* Sc₃In₂AlN₆ (space group C2/m): PBEsol shortest interatomic contact 2.131 Å
* SnSSe (space group P6₃mc), two-dimensional (2D) nanosheet, 1 ML: PBE+D3(BJ) cleavage energy 0.35 J m-2
* sillimanite (Al₂SiO₅): PBEsol E_form -3.04 eV/atom; vs experiment: formation enthalpy -2587.8 kJ/mol, or -3.3525 eV/atom (sillimanite, 298 K, adjusted within uncertainties for consistency among polymorphs, calorimetry and phase equilibria)
* Ru₅Rh(100) surface (space group C2/m), slab thickness = 13.1 Å: PBEsol work function φ 5.27 eV
* cubic tungsten(VI) oxide, neutral copper interstitial (Cuᵢ), cell size N_atoms = 32: r²SCAN maximum host-atom displacement Δr_max 0.034 Å
* A-type scandia(0001) surface, slab thickness = 5.5 Å: LDA (remark: doubtful: it includes the strain energy of another functional's geometry) γ_surf 0.94 J m-2
* WAs (space group P6₃mc): PBE atomic volume 17.5 Å^3/atom
* CaCdF₄(100) surface (space group C2/m), slab thickness = 6.2 Å: PBEsol E_vac − E_CBM 3.65 eV
* HgSe (space group P3221), (10-10) surface, 12.4 Å film: PBEsol E_vac − E_CBM 4.46 eV
* Mo3S4Se2 (space group Cm), sheet, 1 layer: PBE+D3(BJ) theoretical direct gap E_g,dir 1.706 eV
* GaAlAsSb (space group R3m): LDA directionally averaged hole effective mass (harmonic mean) 0.121 m0, Voigt–Reuss–Hill shear modulus 38.16 GPa, VRH Young's modulus 95.53 GPa, elastic constant C11 122.4 GPa, elastic constant C12 38.88 GPa, elastic constant C13 31.33 GPa
* Mn2SeTe (space group R3m): PET-OMat-S (machine-learned potential) (remark: not the ground state) bulk elastic modulus 35 GPa
* ordered Sn₀.₇₅Si₀.₂₅(110) surface (space group I-42d), slab thickness = 8.4 Å: PBEsol mean NN distance 2.715 Å, film thickness measured between the outermost atomic centers 6.580 Å, shortest interatomic contact 2.666 Å
* Cs₃HF₂(001) surface (space group Immm), slab thickness = 6.4 Å: HSE06@PBE theoretical direct gap E_g,dir 4.039 eV
* NbWS2Se2 (space group P-6m2), Mo substituting for W, 1 in 4: PET-OMat-S (machine-learned potential) (remark: doubtful: it includes the strain energy of another functional's geometry) substitution energy -0.21 eV
* ordered Ta₀.₂₅Nb₀.₇₅As₀.₂₅P₀.₇₅ (space group Cm): LAK theoretical bandgap 0.00 eV
* TaW2Mo2C5 (space group P3m1): PBEsol electronic density of states near the Fermi level (within about 0.4 eV) 0.296 states/eV per atom
* ordered In₀.₅Ga₀.₅Te (space group P4/mmm), neutral indium vacancy (V_In), vs. pure elements, 32 atoms/cell: PBE formation energy E_f 0.57 eV
* Cu₈O₃S (space group P-42m), neutral copper vacancy (V_Cu) (next to 2 O), cell size N_atoms = 24: PBE (remark: doubtful) total magnetic moment per cell 0.003 μ_B, maximum atom-resolved spin moment 0.000 μ_B
* WSSe (space group C2/m), two-dimensional (2D) nanosheet, 1 ML: HSE06@PBE E_vac − E_CBM 3.30 eV
* TiPtSi (space group Pnma), neutral silicon vacancy (V_Si), cell size N_atoms = 24: PBEsol average outward relaxation of the first-neighbor shell around the defect -0.081 Å, maximum host-atom displacement Δr_max 0.162 Å
* hafnia, (100) slab, film thickness ~12 Å: HSE06@PBE theoretical bandgap 5.93 eV
* strontium nitride fluoride (space group R-3m): SevenNet-l3i5+D3(BJ) (machine-learned potential) E_form -2.02 eV/atom
* ordered MoS₀.₇₅Se₁.₂₅ (space group Pm): LDA (remark: doubtful) average electron effective mass 0.55 m0
* ordered SnS₀.₅Se₀.₅ (space group Pmc2₁): r²SCAN (remark: doubtful: it includes the strain energy of another functional's geometry) E_form -0.47 eV/atom
* Mn₂Fe₃, (100) slab, film thickness ~10 Å, {211}-oriented with respect to the parent cubic axes, Cr in place of the outermost Mn: PBE (remark: doubtful) work function φ 4.23 eV
* tetragonal zirconium oxysulfide(100) surface, slab thickness = 14.4 Å: PET-OMat-S (machine-learned potential) γ_surf 0.76 J m-2
* ordered YTa₀.₅Nb₀.₅O₄ (space group C2): MACE-MPA-0 (machine-learned potential) Voigt–Reuss–Hill shear modulus 62.63 GPa, VRH Young's modulus 163.7 GPa, highest zone-center phonon frequency of the computed cell 774.5 cm-1, excess enthalpy over a mechanical mixture of C2/c YTaO₄ and C2/c YNbO₄ 0.605 meV/atom, Poisson's ratio (Voigt–Reuss–Hill average) 0.307, longitudinal sound speed in the polycrystalline material 5.979 km s⁻¹
* silicon carbide (space group P-6m2): HSE06@PBE theoretical maximum bandgap in the neighbourhood of the Fermi energy 2.454 eV, theoretical highest occupied to lowest unoccupied eigenvalue gap 2.454 eV; vs experiment: SiC (phase not stated): band gap 2.3 eV (298 K, one of two polymorphs)
* HfTiVN3 (space group P3m1), neutral V vacancy, 24-atom cell: PBEsol average outward relaxation of the first-neighbor shell around the defect 0.053 Å, maximum host-atom displacement Δr_max 0.087 Å
* YTh (space group P4/mmm): PBEsol (remark: doubtful) Voigt–Reuss–Hill shear modulus 32.88 GPa, mixing enthalpy (reference states: Th and Y, both in space group Fm-3m) 37.68 meV/atom, Poisson's ratio (Voigt–Reuss–Hill average) 0.237, longitudinal sound speed in the polycrystalline material 3.307 km s⁻¹, polycrystalline shear wave velocity 1.942 km s⁻¹, θ_D from the mean sound velocity 205.0 K
* wurtzite GaAs (space group P63mc), Al substituting for Ga, 1 in 24: PBEsol substitution energy -0.24 eV